Simulation summary

Calculations on a two-dimensional (2D) nanosheet of HfSeTe (double layer, interlayer rotation 180°, Te–Te eclipsed across the interface) with vdW-DF2 (remark: doubtful) yield an ionization potential (IP) of 5.3 eV.
Calculations on triclinic WNbHf2O8 (P1, #1) (1/1 superlattice) with DFT (PBE) yield a formation energy from the elements of -2.8 eV atom⁻¹.
Calculations on rock-salt silver chloride (Fm-3m, #225) with DFT (PBEsol) yield a highest Γ-point phonon frequency of the simulation cell of 116.1 cm-1.
With DFT (r2SCAN), we obtain for Y2Au2SnGe (P3m1) (1 + 1 superlattice) a formation energy from the elements of -0.9 eV atom⁻¹.
Calculations on a two-dimensional (2D) nanosheet of GeBiSbTe4 with DFT (LDA) (remark: doubtful) yield a conduction band minimum below the vacuum level of 5.1 eV.
With rVV10, we obtain for a two-dimensional (2D) nanosheet of carbon (two monolayers in the same orientation, carbon above carbon) a lattice parameter a of 2.471 Å, a ⟨dNN⟩ of 1.427 Å, a z_max − z_min of the atomic positions of 3.597 Å and a center-to-center interlayer distance of 3.597 Å.
With DFT (PBEsol), we obtain for In2AlGaAs4 (Pm) (3 + 3 superlattice) a mean atomic volume of 25 Å³/atom.
With PBE+D3(BJ), we obtain for trigonal ordered Mo0.5W0.5S1.5Se0.5 (P3m1, #156) (1/1 superlattice) (remark: doubtful) a one-third of the trace of the high-frequency dielectric tensor of 12.72 and a directionally averaged long-wavelength refractive index of 3.567.
Calculations on fluorite-type barium chloride with PET-MAD-S 1.6 (machine-learned potential) yield a VRH shear modulus G of 12.47 GPa, a Young's modulus (Voigt–Reuss–Hill average) of 33.00 GPa, an elastic tensor component C11 of 52.79 GPa, an elastic tensor component C12 of 20.29 GPa, an elastic tensor component C44 of 10.44 GPa and a Poisson's ratio νH in the Hill approximation of 0.323.
With DFT (PBEsol), we obtain for trigonal ordered Cd0.25Hg0.25Zn0.5Te (P3m1, #156) (1/1 superlattice) a crystallographic density Dx of 6.359 g cm⁻³, a ⟨dNN⟩ of 2.683 Å, a lattice parameter a of 4.431 Å, a c lattice constant of 14.66 Å, a mean interatomic distance between cadmium and its 4 nearest neighbouring atoms of 2.784 Å and a mean interatomic distance between mercury and its 4 nearest neighbouring atoms of 2.789 Å.
With LDA+U, we obtain for trigonal ZnCoOSe (P3m1, #156) a spin polarization P close to the Fermi level of -53.51 % and a largest local spin magnetic moment μ_spin of 2.513 Bohr magnetons.
Calculations on orthorhombic Ni2PdPt3Co2 (Pmm2, #25) with EAM (force field) yield a bulk modulus B0 of 217 GPa.